Calculated properties

We ran SevenNet-0 (machine-learned potential) on Y₂Sc₃InN₆ (Cm) (-3.6% biaxial strain in the (001) plane) and found that its energy relative to the unstrained cell is 36.59 meV/atom and its mean in-plane stress, positive in tension is -13.04 GPa. When TaW (Cmmm) (-2.25% uniaxial strain along [001]) is calculated with EAM (force field), the energy relative to the unstrained cell is 7.722 meV/atom and the uniaxial stress, positive in tension is -6.474 GPa. We ran MACE-MPA-0 (machine-learned potential) on Li₂NiW₂O₈ (P1̄) (-1.5% biaxial strain in the (010) plane) and found that its energy relative to the unstrained cell is 3.142 meV/atom and its mean in-plane stress, positive in tension is -3.072 GPa. When MgHg₃Zn₄S₈ (Pm) (+2.25% uniaxial strain along [100]) is calculated with SevenNet-0 (machine-learned potential), the energy relative to the unstrained cell is 1.994 meV/atom and the uniaxial stress, positive in tension is 1.243 GPa. We ran PET-MAD-S 1.6 (machine-learned potential) on orthorhombic InS (Pnnm) (-0.75% biaxial strain in the (001) plane) (remark: doubtful: it relaxed to a cell whose proportions differ from the given one's by over 8%) and found that its energy relative to the unstrained cell is 0.826 meV/atom and its mean in-plane stress, positive in tension is -0.723 GPa. When GaAl₂Sb₃ (P3m1) (+0.8% biaxial strain in the (10-10) plane) is calculated with PET-OMAD-S+D3(BJ) (machine-learned potential), the energy relative to the unstrained cell is 1.168 meV/atom and the mean in-plane stress, positive in tension is 0.834 GPa. We ran PBE on NaYbSe2 (R-3m) (-2% uniaxial strain along [1-100]) (remark: 4f levels left out) and found that its energy relative to the unstrained cell is 2.606 meV/atom and its uniaxial stress, positive in tension is -1.600 GPa. When Fe₅Ni (R3̄m) (-0.8% biaxial strain in the (11-20) plane) is calculated with MACE-MPA-0 (machine-learned potential), the energy relative to the unstrained cell is 0.112 meV/atom and the mean in-plane stress, positive in tension is -0.189 GPa. When Ti₅C₂N₃ (I4/mmm) (+1% biaxial strain in the (110) plane) is calculated with PET-MAD-S 1.6 (machine-learned potential), the energy relative to the unstrained cell is 3.572 meV/atom and the mean in-plane stress, positive in tension is 5.725 GPa. When sinoite (Si₂N₂O) (+3% biaxial strain in the (001) plane, other dimensions held) is calculated with LDA, the energy relative to the unstrained cell is 25.55 meV/atom and the mean in-plane stress, positive in tension is 11.65 GPa. We ran r2SCAN+rVV10 on Sb₂Se₂Te (R3̄m) (+2% biaxial strain in the (0001) plane, other dimensions held) and found that its energy relative to the unstrained cell is 7.468 meV/atom and its mean in-plane stress, positive in tension is 2.025 GPa. We ran MACE-MPA-0+D3(BJ) (machine-learned potential) on KScSTe (R3m) (+0.75% uniaxial strain along [11-20]) and found that its energy relative to the unstrained cell is 0.282 meV/atom and its uniaxial stress, positive in tension is 0.451 GPa. When rutile VO2 (P42/mnm) (+2% uniaxial strain along [100]) is calculated with PET-OMat-S (machine-learned potential), the energy relative to the unstrained cell is 2.343 meV/atom and the uniaxial stress, positive in tension is 3.621 GPa. We ran Stillinger-Weber (force field) on Zn₅Se₄Te (I4̄m2) (+1% biaxial strain in the (100) plane) and found that its energy relative to the unstrained cell is 1.894 meV/atom and its mean in-plane stress, positive in tension is 1.255 GPa. When ScInN₂ (P4/mmm) (+1% uniaxial strain along [001]) is calculated with PBE+D3(BJ)-ATM, the energy relative to the unstrained cell is 0.852 meV/atom and the uniaxial stress, positive in tension is 2.234 GPa. When Pd₂TeSe₃ (P2₁) (+0.8% biaxial strain in the (010) plane) is calculated with MACE-MPA-0 (machine-learned potential), the energy relative to the unstrained cell is 0.655 meV/atom and the mean in-plane stress, positive in tension is 0.609 GPa.